Relaxed structures from a DFT study of these cases:
- an O vacancy with 2 N in place of 2 O beside it near the interface of amorphous SiO2 on β-Ga2O3(-201)
- an O vacancy near the interface of amorphous SiO2 on β-Ga2O3(-201)

They can include metastable forms and reference structures, such as a clean host or a free molecule. Learned potentials proposed many of the starting structures, and made any amorphous part.

A periodic cell (Ga60N2O153Si33, charge +4, net moment 2 μB), relaxed in r2SCAN:
248
Lattice="10.5862 0 0 0.3246 10.5813 0 0 0 27.0751" pbc="T T T"
Ga 7.988 0.582 0.344
Ga 4.089 6.808 0.258
Ga 10.248 2.887 0.597
Ga 1.746 4.754 0.66
O 9.764 1.109 0.845
O 3.496 5.158 0.858
O 5.801 7.148 0.896
O 8.045 9.382 0.877
O 8.975 6.538 1.048
O 1.392 3.037 1.146
O 2.058 0.337 1.214
Ga 6.369 8.817 1.246
O 10.766 8.878 1.257
O 6.946 1.607 1.427
O 3.033 7.974 1.377
O 4.1 2.37 1.471
O 6.28 4.47 1.472
O 5.134 10.086 1.515
O 9.075 3.83 1.603
O 0.846 5.93 1.739
Ga 0.134 0.073 2.25
Ga 4.537 4.079 2.196
Ga 9.026 8.434 2.235
Ga 5.303 1.194 2.303
Ga 7.428 3.219 2.28
Ga 6.56 6.103 2.332
Ga 2.455 2.079 2.385
Ga 1.469 7.539 2.393
Ga 3.507 9.593 2.367
Ga 9.684 5.442 2.512
O 7.179 7.988 2.965
O 0.774 1.497 3.334
O 1.693 9.297 3.32
O 9.51 10.031 3.259
O 3.468 0.721 3.44
O 5.766 2.854 3.447
O 2.972 3.656 3.423
O 5.073 5.664 3.426
O 10.024 7.272 3.416
O 7.946 5.314 3.457
O 6.313 0.113 3.68
O 8.479 2.287 3.708
O 4.481 8.557 3.713
O 10.661 4.399 3.807
O 2.27 6.566 3.839
Ga 8.01 0.582 4.122
Ga 10.201 2.671 4.15
Ga 1.818 4.821 4.174
Ga 4.013 6.873 4.232
Ga 6.167 9.029 4.21
Ga 5.584 3.029 5.231
Ga 1.53 9.379 5.182
Ga 3.394 0.893 5.256
Ga 7.77 5.168 5.269
Ga 9.941 7.27 5.254
O 5.044 1.389 5.923
O 7.236 3.535 5.937
O 0.996 7.767 5.929
O 3.169 9.829 5.902
O 7.861 0.652 6.05
O 9.417 5.646 5.974
O 0.362 10.562 6.02
O 2.241 2.084 6.086
O 10.057 2.777 6.074
O 4.455 4.198 6.116
O 1.682 4.894 6.091
O 6.602 6.347 6.09
O 3.846 7.009 6.125
O 8.747 8.435 6.056
O 6.008 9.113 6.081
Ga 0.656 1.52 7.014
Ga 8.29 2.397 7.044
Ga 2.866 3.635 7.033
Ga 9.386 9.998 6.998
Ga 6.089 0.291 7.067
Ga 10.501 4.499 7.063
Ga 5.046 5.75 7.06
Ga 2.085 6.634 7.065
Ga 7.204 7.874 7.073
Ga 4.221 8.761 7.087
O 9.453 1.161 8.099
O 1.083 3.278 8.131
O 3.302 5.387 8.133
O 0.556 6.011 8.146
O 5.45 7.513 8.127
O 7.594 9.594 8.101
O 4.841 10.3 8.142
O 6.759 1.798 8.172
O 8.938 3.895 8.217
O 2.69 8.162 8.185
O 1.603 0.49 8.344
O 10.356 8.955 8.34
O 3.837 2.616 8.388
O 6.026 4.743 8.434
O 8.193 6.825 8.459
Ga 9.957 7.225 8.737
Ga 3.31 0.924 8.807
Ga 5.562 3.009 8.807
Ga 1.482 9.375 8.804
Ga 7.753 5.095 8.868
Ga 9.255 1.324 9.921
Ga 3.172 5.42 9.945
Ga 5.309 7.59 9.933
Ga 7.469 9.681 9.92
Ga 0.913 3.384 9.958
O 9.116 10.222 10.527
O 0.321 1.768 10.603
O 2.591 3.82 10.642
O 3.027 1.024 10.711
O 5.496 3.132 10.717
O 4.784 6 10.717
O 2.003 6.657 10.697
O 9.906 7.293 10.657
O 6.933 8.043 10.663
O 5.97 0.216 10.77
O 4.238 8.843 10.76
O 1.371 9.445 10.757
O 10.326 4.512 10.911
O 7.541 5.232 10.895
O 8.157 2.364 11.07
Ga 8.235 6.967 11.457
Ga 2.65 8.223 11.495
Ga 4.606 10.525 11.614
Ga 6.445 1.777 11.726
Ga 5.781 4.708 11.69
Ga 0.511 6.07 11.691
Ga 10.199 9.152 11.66
Ga 1.389 0.724 11.802
Ga 8.793 3.945 11.942
Ga 3.529 2.773 11.977
O 4.778 1.506 12.637
O 8.624 8.515 12.559
O 10.431 0.083 12.739
O 4.273 4.38 12.826
O 0.588 7.825 12.846
O 3.105 9.97 12.831
O 1.952 2.218 12.921
O 9.101 5.756 12.883
O 1.47 5.088 13.002
O 6.96 3.792 13.135
O 3.296 7.362 13.06
N 7.405 0.712 13.268
O 9.718 2.94 13.35
Ga 9.261 1.184 13.554
Ga 3.159 5.622 13.553
Ga 0.874 3.479 13.728
Ga 7.254 8.722 13.726
O 7.021 6.977 14.004
N 7.06 10.561 14.018
Ga 3.343 8.818 14.203
Si 8.453 6.246 14.331
Si 0.395 7.854 14.463
Si 6.998 3.792 14.81
O 9.501 7.361 14.964
O 1.026 9.322 14.964
O 1.452 6.83 15.095
O 4.653 8.085 15.147
O 8.064 4.965 15.219
O 7.611 2.386 15.363
O 0.803 4.132 15.434
O 9.386 0.488 15.492
O 5.541 4.024 15.491
O 3.195 5.265 15.569
Si 1.514 5.454 15.975
Si 0.61 10.458 16.124
O 1.289 1.123 16.322
Si 8.149 1.28 16.415
O 3.233 2.889 16.404
Si 4.208 4.17 16.396
Si 4.802 8.329 16.739
O 3.814 9.626 16.914
O 6.962 0.372 16.974
O 6.375 8.62 17.015
Si 2.171 2.102 17.357
O 1.022 5.869 17.415
O 0.447 9.575 17.425
O 9.024 1.839 17.611
O 4.271 7.213 17.774
O 4.482 4.685 17.891
O 8.055 4.165 18.135
Si 6.779 9.814 18.057
O 3.124 1.255 18.332
O 1.26 3.022 18.305
Si 3.794 10.282 18.428
O 9.18 6.432 18.614
Si 4.892 6.044 18.742
O 6.497 6.237 18.678
Si 8.47 2.769 18.836
Si 0.204 6.278 18.78
O 5.369 10.113 18.855
Si 7.897 5.518 19.033
Si 0.948 9.26 18.971
O 7.984 9.45 19.048
O 0.789 7.692 19.246
O 2.519 9.602 19.163
O 7.123 2.123 19.453
O 9.714 2.874 19.844
Si 0.628 3.482 19.763
O 0.547 5.097 19.799
O 10.486 10.142 19.821
O 4.313 6.085 20.241
Si 8.965 9.787 20.324
O 7.88 5.05 20.565
Si 6.912 1.591 20.999
O 1.453 3.027 21.037
O 8.019 0.435 21.129
O 5.428 0.992 21.186
O 9.127 8.539 21.321
O 3.307 10.373 21.709
Si 4.37 5.688 21.866
O 7.314 2.808 21.965
Si 7.276 4.426 21.951
O 5.709 4.801 22.036
Si 4.147 0.879 22.18
O 3.01 4.865 22.211
O 3.563 2.361 22.305
Si 2.345 3.393 22.351
O 0.905 8.839 22.519
Si 9.853 8.673 22.785
Si 2.169 9.846 22.817
O 4.498 6.937 22.888
O 8.249 4.975 23.101
O 1.183 0.647 23.299
O 9.299 10.037 23.478
O 4.667 0.472 23.649
O 9.339 7.37 23.596
O 1.435 3.174 23.703
O 3.081 9.254 24.005
Si 8.255 6.25 24.102
O 6.716 6.669 24.206
Si 0.9 1.789 24.384
Si 5.199 7.187 24.372
Si 4.428 9.926 24.647
O 9.906 1.649 24.738
O 5.496 8.748 24.755
Si 8.998 0.273 24.873
O 4.257 6.61 25.542
O 7.666 0.728 25.638
O 8.689 5.803 25.581
O 1.629 1.48 25.821
O 9.931 9.723 25.898
O 4.072 10.561 26.099
O 0.234 7.229 26.306
O 1.812 9.392 26.322
Si 2.242 0.209 26.639
O 10.687 4.634 26.704
Si 9.766 6.047 26.729
Si 0.377 8.789 26.666

A periodic cell (Ga60N2O153Si33, charge +3, net moment 1 μB), relaxed in r2SCAN:
248
Lattice="10.5862 0 0 0.3246 10.5813 0 0 0 27.0751" pbc="T T T"
Ga 4.114 6.799 0.29
Ga 8.008 0.574 0.352
Ga 10.287 2.873 0.594
Ga 1.776 4.751 0.662
O 9.788 1.098 0.838
O 3.523 5.15 0.889
O 5.834 7.147 0.899
O 8.073 9.376 0.89
O 8.998 6.528 1.049
O 2.068 0.338 1.216
O 1.425 3.039 1.159
Ga 6.396 8.816 1.251
O 10.784 8.875 1.253
O 6.974 1.614 1.421
O 3.056 7.982 1.369
O 4.132 2.368 1.468
O 6.317 4.467 1.462
O 5.158 10.09 1.488
O 9.112 3.828 1.585
O 0.87 5.946 1.71
Ga 4.579 4.072 2.204
Ga 9.057 8.434 2.245
Ga 0.169 0.07 2.252
Ga 5.335 1.193 2.298
Ga 7.469 3.222 2.276
Ga 6.606 6.096 2.325
Ga 2.491 2.08 2.392
Ga 1.497 7.54 2.396
Ga 3.54 9.594 2.362
Ga 9.724 5.438 2.507
O 7.219 7.98 2.967
O 0.812 1.494 3.331
O 1.734 9.298 3.318
O 9.547 10.032 3.259
O 3.511 0.719 3.434
O 5.807 2.857 3.443
O 3.02 3.643 3.434
O 7.99 5.303 3.445
O 5.117 5.66 3.417
O 10.072 7.274 3.408
O 6.357 0.107 3.655
O 8.527 2.286 3.688
O 4.53 8.552 3.689
O 10.719 4.393 3.777
O 2.324 6.553 3.809
Ga 8.047 0.588 4.12
Ga 10.246 2.673 4.149
Ga 1.87 4.816 4.18
Ga 4.062 6.87 4.229
Ga 6.209 9.028 4.209
Ga 5.63 3.052 5.228
Ga 10 7.287 5.25
Ga 1.597 9.392 5.189
Ga 3.45 0.912 5.254
Ga 7.821 5.181 5.263
O 5.106 1.402 5.903
O 7.293 3.541 5.915
O 9.48 5.651 5.936
O 1.061 7.771 5.903
O 3.245 9.84 5.889
O 0.105 0 6.008
O 7.917 0.67 6.034
O 6.648 6.367 6.049
O 8.811 8.462 6.04
O 2.3 2.099 6.082
O 10.116 2.795 6.056
O 4.501 4.219 6.105
O 1.738 4.91 6.078
O 3.904 7.019 6.107
O 6.07 9.132 6.07
Ga 0.72 1.535 7.022
Ga 8.349 2.42 7.029
Ga 2.925 3.653 7.047
Ga 10.554 4.521 7.044
Ga 9.464 10.015 7
Ga 6.155 0.315 7.05
Ga 5.105 5.764 7.063
Ga 2.147 6.648 7.058
Ga 7.269 7.876 7.056
Ga 4.292 8.772 7.086
O 9.519 1.19 8.059
O 1.152 3.306 8.095
O 3.356 5.409 8.128
O 0.617 6.025 8.132
O 5.522 7.527 8.094
O 2.755 8.177 8.145
O 7.673 9.627 8.067
O 4.933 10.324 8.15
O 6.823 1.8 8.186
O 9 3.914 8.203
O 1.681 0.491 8.346
O 10.454 8.965 8.337
O 3.913 2.615 8.379
O 6.109 4.733 8.39
O 8.279 6.819 8.381
Ga 3.381 0.93 8.825
Ga 5.631 3.023 8.843
Ga 10.023 7.239 8.754
Ga 7.816 5.118 8.894
Ga 1.58 9.372 8.853
Ga 9.267 1.44 9.874
Ga 0.976 3.508 9.915
Ga 5.371 7.651 9.911
Ga 7.593 9.722 9.874
Ga 3.218 5.514 9.955
O 0.357 1.884 10.5
O 7.05 8.067 10.531
O 9.229 10.311 10.463
O 2.657 3.879 10.601
O 4.886 6.016 10.619
O 9.956 7.323 10.643
O 4.264 8.902 10.631
O 3.11 1.04 10.74
O 5.532 3.134 10.738
O 2.083 6.778 10.7
O 1.509 9.526 10.797
O 10.401 4.617 10.874
O 7.591 5.271 10.866
O 8.175 2.496 10.969
O 6.208 0.05 11.128
Ga 8.256 7.051 11.506
Ga 10.351 9.226 11.62
Ga 1.384 0.875 11.679
Ga 5.802 4.765 11.673
Ga 0.601 6.168 11.685
Ga 2.8 8.284 11.671
Ga 4.666 10.515 11.699
Ga 6.531 1.928 11.937
Ga 8.874 4.021 11.873
Ga 3.595 2.803 11.956
O 8.801 8.655 12.465
O 10.545 0.192 12.692
O 4.816 1.535 12.666
O 4.3 4.371 12.806
O 0.698 7.862 12.834
O 1.989 2.265 12.867
O 9.083 5.798 12.867
O 3.635 7.129 12.926
Ga 7.388 9.696 12.894
O 1.505 5.114 12.987
O 3.561 9.674 12.976
O 6.904 3.787 13.115
N 7.581 0.873 13.201
O 9.754 3.01 13.281
O 6.982 7.087 13.399
Ga 9.361 1.241 13.585
Ga 3.179 5.561 13.638
Ga 0.892 3.518 13.697
N 6.414 8.425 13.771
Ga 4.541 8.374 13.938
Si 8.333 6.415 14.21
Si 0.338 7.917 14.445
Si 6.874 3.88 14.792
O 9.386 7.453 14.864
O 0.74 9.392 14.964
O 7.78 5.208 15.129
O 1.303 6.82 15.096
O 7.518 2.503 15.394
O 0.689 4.115 15.411
O 9.326 0.626 15.504
O 5.412 4.061 15.476
O 4.331 7.502 15.491
O 3.042 5.205 15.593
Si 1.362 5.457 15.961
Si 0.512 10.488 16.135
O 1.206 1.147 16.334
Si 8.047 1.332 16.396
O 3.181 2.869 16.441
Si 4.104 4.182 16.426
O 6.886 0.335 16.876
Si 4.627 8.187 16.89
O 3.742 9.562 16.954
O 6.211 8.555 17.075
Si 2.096 2.091 17.37
O 0.849 5.836 17.409
O 0.374 9.637 17.463
O 8.89 1.848 17.639
O 4.401 4.718 17.907
Si 6.685 9.799 18.002
O 4.128 7.272 18.13
O 8.006 4.2 18.18
O 3.036 1.241 18.347
O 1.204 3.032 18.327
Si 3.735 10.272 18.427
O 9.087 6.46 18.735
O 6.405 6.219 18.778
Si 10.704 6.29 18.802
Si 8.4 2.791 18.865
Si 4.804 6.006 18.87
O 5.324 10.187 18.85
Si 0.892 9.28 18.982
O 7.919 9.464 18.99
Si 7.815 5.522 19.115
O 0.734 7.701 19.227
O 2.456 9.621 19.204
O 7.047 2.17 19.496
Si 0.574 3.496 19.776
O 0.493 5.112 19.823
O 9.659 2.882 19.861
O 10.413 10.129 19.856
Si 8.876 9.761 20.289
O 4.268 5.906 20.377
O 7.77 5.01 20.639
Si 6.836 1.578 21.011
O 7.899 0.382 21.116
O 1.405 3.051 21.058
O 5.327 1.042 21.178
O 9.045 8.513 21.301
O 3.232 10.363 21.721
O 7.286 2.743 22.025
Si 7.223 4.36 22.033
Si 4.33 5.598 21.996
Si 4.076 0.861 22.188
O 5.657 4.701 22.219
O 3.455 2.316 22.407
Si 2.255 3.369 22.407
O 2.948 4.829 22.371
O 0.845 8.82 22.51
Si 9.79 8.644 22.753
Si 2.112 9.816 22.827
O 4.485 6.896 22.952
O 8.219 4.918 23.161
O 1.128 0.6 23.359
O 9.223 9.992 23.47
O 4.663 0.392 23.615
O 9.319 7.329 23.57
O 1.306 3.15 23.728
O 3.045 9.211 23.997
Si 8.248 6.221 24.122
O 6.722 6.678 24.25
Si 0.808 1.76 24.409
Si 5.193 7.155 24.423
Si 4.385 9.897 24.643
O 9.815 1.61 24.737
O 5.44 8.717 24.834
Si 8.933 0.219 24.867
O 8.707 5.787 25.597
O 4.263 6.542 25.583
O 7.61 0.655 25.657
O 1.532 1.491 25.86
O 9.916 9.69 25.884
O 3.699 0.03 26.057
O 0.249 7.219 26.298
O 1.801 9.398 26.319
Si 2.209 0.224 26.64
O 10.723 4.623 26.697
Si 9.793 6.032 26.735
Si 0.374 8.779 26.662

A periodic cell (Ga60N2O153Si33, charge +2, net moment 2 μB), relaxed in r2SCAN:
248
Lattice="10.5862 0 0 0.3246 10.5813 0 0 0 27.0751" pbc="T T T"
Ga 4.118 6.802 0.305
Ga 8.01 0.574 0.366
Ga 10.289 2.873 0.609
Ga 1.782 4.75 0.67
O 9.794 1.095 0.835
O 3.531 5.146 0.881
O 5.842 7.149 0.896
O 8.077 9.374 0.889
O 9.001 6.531 1.05
O 2.071 0.336 1.218
O 1.433 3.034 1.151
Ga 6.4 8.818 1.274
O 10.788 8.876 1.251
O 6.97 1.621 1.414
O 3.056 7.986 1.367
O 4.136 2.366 1.468
O 6.322 4.465 1.458
O 5.158 10.092 1.484
O 9.108 3.837 1.574
O 0.868 5.956 1.692
Ga 4.586 4.07 2.209
Ga 9.062 8.434 2.25
Ga 0.175 0.067 2.261
Ga 5.338 1.193 2.307
Ga 7.472 3.223 2.284
Ga 6.612 6.093 2.324
Ga 2.497 2.08 2.398
Ga 1.501 7.537 2.407
Ga 3.548 9.593 2.375
Ga 9.728 5.44 2.515
O 7.227 7.977 2.966
O 0.818 1.497 3.324
O 1.741 9.297 3.318
O 9.551 10.031 3.255
O 3.519 0.718 3.436
O 5.812 2.856 3.443
O 3.023 3.645 3.426
O 7.994 5.298 3.442
O 5.119 5.66 3.405
O 10.082 7.272 3.406
O 6.372 0.095 3.639
O 8.541 2.276 3.67
O 4.547 8.541 3.678
O 0.148 4.382 3.756
O 2.338 6.54 3.797
Ga 8.055 0.585 4.133
Ga 10.253 2.669 4.163
Ga 1.877 4.81 4.196
Ga 4.071 6.865 4.239
Ga 6.22 9.025 4.223
Ga 5.635 3.053 5.235
Ga 1.601 9.396 5.199
Ga 3.454 0.912 5.263
Ga 7.825 5.185 5.269
Ga 10.003 7.292 5.256
O 5.118 1.396 5.891
O 7.305 3.537 5.899
O 9.492 5.646 5.918
O 1.073 7.766 5.889
O 3.257 9.833 5.878
O 0.107 0.006 6
O 7.922 0.674 6.034
O 6.647 6.374 6.036
O 8.81 8.47 6.025
O 2.301 2.104 6.073
O 10.122 2.795 6.055
O 4.5 4.225 6.091
O 1.739 4.908 6.079
O 3.908 7.018 6.106
O 6.075 9.134 6.072
Ga 0.726 1.537 7.034
Ga 8.351 2.425 7.042
Ga 9.468 10.018 7.008
Ga 6.159 0.319 7.063
Ga 2.93 3.653 7.056
Ga 10.555 4.522 7.056
Ga 5.11 5.763 7.07
Ga 2.149 6.649 7.067
Ga 7.274 7.878 7.061
Ga 4.295 8.774 7.096
O 9.527 1.189 8.062
O 1.156 3.303 8.098
O 3.357 5.405 8.123
O 0.617 6.03 8.129
O 5.527 7.525 8.091
O 2.757 8.179 8.142
O 7.681 9.629 8.067
O 4.936 10.324 8.145
O 6.824 1.807 8.181
O 9.003 3.92 8.191
O 1.696 0.487 8.341
O 10.466 8.961 8.324
O 3.923 2.613 8.375
O 6.118 4.728 8.381
O 8.287 6.818 8.368
Ga 3.392 0.93 8.847
Ga 10.025 7.242 8.769
Ga 5.636 3.025 8.871
Ga 7.822 5.12 8.91
Ga 1.585 9.373 8.87
Ga 9.272 1.431 9.887
Ga 0.981 3.5 9.927
Ga 5.37 7.648 9.915
Ga 7.593 9.723 9.883
Ga 3.216 5.51 9.957
O 0.365 1.873 10.509
O 7.053 8.06 10.532
O 9.242 10.295 10.461
O 2.66 3.876 10.612
O 4.881 6.013 10.614
O 4.269 8.909 10.636
O 2.084 6.778 10.71
O 9.959 7.325 10.654
O 3.119 1.043 10.753
O 5.535 3.139 10.761
O 1.51 9.52 10.807
O 10.406 4.615 10.884
O 7.603 5.266 10.873
O 8.181 2.482 10.993
O 6.22 0.042 11.158
Ga 8.256 7.046 11.518
Ga 10.347 9.218 11.634
Ga 1.389 0.868 11.702
Ga 5.8 4.781 11.7
Ga 0.604 6.166 11.695
Ga 2.808 8.286 11.673
Ga 4.671 10.518 11.717
Ga 8.879 4.019 11.882
Ga 6.533 1.937 11.971
Ga 3.597 2.8 11.975
O 8.791 8.65 12.48
O 10.543 0.182 12.71
O 4.818 1.532 12.693
O 4.299 4.364 12.835
O 1.989 2.261 12.891
O 9.072 5.804 12.889
O 3.643 7.13 12.936
O 0.689 7.857 12.855
Ga 7.375 9.695 12.903
O 1.496 5.121 13.016
O 3.556 9.674 12.989
N 7.58 0.87 13.234
O 6.903 3.769 13.153
O 9.751 3.019 13.308
O 6.971 7.094 13.461
Ga 9.363 1.245 13.587
Ga 3.179 5.56 13.643
Ga 0.893 3.516 13.72
N 6.424 8.439 13.838
Ga 4.546 8.38 13.944
Si 8.328 6.417 14.234
Si 0.334 7.914 14.462
Si 6.879 3.878 14.819
O 9.387 7.45 14.896
O 0.742 9.388 14.988
O 1.303 6.827 15.127
O 7.785 5.206 15.16
O 7.518 2.506 15.443
O 0.692 4.115 15.444
O 9.319 0.61 15.541
O 5.418 4.061 15.516
O 4.311 7.515 15.507
O 3.042 5.21 15.631
Si 1.366 5.46 15.982
Si 0.505 10.482 16.153
O 1.199 1.141 16.367
Si 8.048 1.325 16.42
Si 4.101 4.181 16.446
O 3.184 2.862 16.469
O 6.878 0.338 16.911
Si 4.614 8.19 16.903
O 3.733 9.568 16.983
O 6.198 8.555 17.104
Si 2.09 2.09 17.389
O 0.852 5.842 17.435
O 0.377 9.628 17.485
O 8.888 1.833 17.674
O 4.396 4.71 17.937
Si 6.674 9.8 18.023
O 4.121 7.271 18.146
O 8.018 4.203 18.197
O 1.199 3.037 18.347
O 3.02 1.242 18.383
Si 3.728 10.275 18.454
O 6.403 6.217 18.79
Si 10.701 6.294 18.818
O 9.084 6.468 18.753
Si 8.402 2.792 18.882
Si 4.801 6.004 18.879
O 5.316 10.191 18.88
Si 0.89 9.278 19
O 7.908 9.461 19.014
Si 7.814 5.526 19.126
O 2.453 9.616 19.234
O 0.729 7.702 19.262
O 7.043 2.188 19.518
Si 0.569 3.501 19.791
O 0.481 5.116 19.845
O 9.656 2.884 19.887
O 10.41 10.132 19.873
Si 8.872 9.764 20.302
O 4.272 5.909 20.392
O 7.766 5.016 20.652
Si 6.839 1.587 21.027
O 7.9 0.389 21.128
O 1.404 3.059 21.073
O 5.33 1.052 21.194
O 9.041 8.517 21.316
O 3.237 10.373 21.728
O 7.29 2.748 22.046
Si 7.225 4.365 22.046
Si 4.335 5.602 22.008
Si 4.077 0.871 22.199
O 5.658 4.702 22.237
O 3.458 2.327 22.415
Si 2.255 3.378 22.419
O 2.95 4.838 22.386
O 0.848 8.826 22.518
Si 9.793 8.65 22.764
Si 2.116 9.823 22.833
O 4.494 6.902 22.959
O 8.226 4.924 23.17
O 1.131 0.61 23.357
O 9.225 10 23.476
O 4.661 0.407 23.626
O 9.324 7.334 23.581
O 1.309 3.156 23.741
O 3.051 9.217 23.998
Si 8.256 6.224 24.135
O 6.729 6.68 24.259
Si 0.814 1.762 24.418
Si 5.201 7.162 24.432
Si 4.39 9.902 24.649
O 9.821 1.613 24.743
O 5.453 8.727 24.822
Si 8.939 0.222 24.877
O 8.716 5.787 25.605
O 4.268 6.559 25.591
O 7.616 0.657 25.664
O 1.547 1.486 25.858
O 9.924 9.687 25.88
O 3.706 0.026 26.064
O 0.252 7.221 26.293
O 1.805 9.398 26.314
Si 2.215 0.22 26.648
O 0.145 4.621 26.694
Si 9.805 6.031 26.746
Si 0.38 8.777 26.667
